DFT results

Within rev-vdW-DF2, Mn substituting for one Ti atom 4.2 Å below the (100) surface of TiN is found to have a height of Mn above the clean surface's top atoms of -4.30 Å, a displacement of Mn from the lattice site of 0.06 Å, a distance from Mn to the nearest N of 2.10 Å, a distance from Mn to the nearest Ti of 2.96 Å, a Bader charge of Mn of 1.23 e and a change in the slab's magnetic moment of 3.8 μB.